Formula, Case, Functional, Remark, Result
N on O's site in amorphous In-Ga oxide (In:Ga = 2:1), "at an O site originally bonded to Ga at 1.92 Å, Ga at 1.93 Å, In at 2.12 Å, In at 2.17 Å", HISS, "a learned potential made the glass; not checked against measurements, and a related check on crystals missed; one site in one model", "incorporation energy of ½N2 into the O vacancy (initial charge 0, final charge -1, Fermi energy at the CBM, negative if exothermic) -0.92 eV; incorporation energy of ½N2 into the O vacancy (initial charge +2, final charge -1, Fermi energy at the CBM, negative if exothermic) -0.95 eV"
substitutional nitrogen impurity (N_O) in low-density (5.53 g cm⁻³) amorphous InGaZnO4, "parent site O, CN = 3: Ga (1.85 Å), Zn (1.87 Å), Zn (1.97 Å)", DD-PBE0, "a learned potential made the glass; not checked against measurements, and a related check on crystals missed; one site in one model", "incorporation energy of ½N2 into the O vacancy (initial charge 0, final charge -1, Fermi energy at the CBM, negative if exothermic) 0.51 eV; incorporation energy of ½N2 into the O vacancy (initial charge +2, final charge -1, Fermi energy at the CBM, negative if exothermic) 0.07 eV"
amorphous indium zinc oxide (2:1 In:Zn) with one O replaced by N, "on a fourfold-coordinated O site with In (2.09, 2.22, 2.25 Å) and Zn (2.47 Å) neighbors in the pristine host", HSE06, "a learned potential made the glass; not checked against measurements, and a related check on crystals missed; one site in one model; includes a lasting rearrangement of the glass", "incorporation energy of ½N2 into the O vacancy (initial charge 0, final charge -1, Fermi energy at the CBM, negative if exothermic) 1.06 eV; incorporation energy of ½N2 into the O vacancy (initial charge +2, final charge -1, Fermi energy at the CBM, negative if exothermic) 2.57 eV"
N on O's site in amorphous In-Ga-Zn oxide (In:Ga:Zn = 1:2:1), "at an O site originally bonded to Zn at 1.93 Å, Zn at 1.94 Å, Zn at 2.01 Å, Ga at 2.02 Å", DD-PBE0, "a learned potential made the glass; not checked against measurements, and a related check on crystals missed; one site in one model", "incorporation energy of ½N2 into the O vacancy (initial charge 0, final charge -1, Fermi energy at the CBM, negative if exothermic) 0.15 eV; incorporation energy of ½N2 into the O vacancy (initial charge +2, final charge -1, Fermi energy at the CBM, negative if exothermic) -0.43 eV"
single Cl-for-O substitution in an amorphous oxide with cation composition In:Ga:Zn = 5:1:6, "parent site O, CN = 3: Ga (1.84 Å), In (2.06 Å), In (2.16 Å)", HISS, a learned potential made the glass; not checked against measurements; one site in one model, "incorporation energy of ½Cl2 into the O vacancy (initial charge 0, final charge +1, Fermi energy at the CBM, negative if exothermic) -0.71 eV; incorporation energy of ½Cl2 into the O vacancy (initial charge +2, final charge +1, Fermi energy at the CBM, negative if exothermic) -2.18 eV"
single Cl-for-O substitution in an amorphous oxide with cation composition In:Ga:Zn = 4:2:3, "O site with Zn–O = 2.08 Å and In–O = 2.11, 2.18, 2.21 Å before defect formation", r²SCAN, a learned potential made the glass; not checked against measurements; one site in one model, "incorporation energy of ½Cl2 into the O vacancy (initial charge 0, final charge +1, Fermi energy at the CBM, negative if exothermic) -1.75 eV; incorporation energy of ½Cl2 into the O vacancy (initial charge +2, final charge +1, Fermi energy at the CBM, negative if exothermic) -1.25 eV"
single F-for-O substitution in an amorphous oxide with cation composition In:Ga:Zn = 2:1:2, "parent site O, CN = 3: Ga (1.90 Å), In (2.04 Å), In (2.11 Å)", r²SCAN, a learned potential made the glass; not checked against measurements; one site in one model, "incorporation energy of ½F2 into the O vacancy (initial charge 0, final charge +1, Fermi energy at the CBM, negative if exothermic) -4.46 eV; incorporation energy of ½F2 into the O vacancy (initial charge +2, final charge +1, Fermi energy at the CBM, negative if exothermic) -3.95 eV"
single Cl-for-O substitution in an amorphous oxide with cation composition In:Ga:Zn = 3:2:1, host O site with Ga/Zn/In/In neighbours originally at 1.89/1.94/2.18/2.49 Å, DD-PBE0, a learned potential made the glass; not checked against measurements; one site in one model, "incorporation energy of ½Cl2 into the O vacancy (initial charge 0, final charge +1, Fermi energy at the CBM, negative if exothermic) -1.61 eV; incorporation energy of ½Cl2 into the O vacancy (initial charge +2, final charge +1, Fermi energy at the CBM, negative if exothermic) -2.38 eV"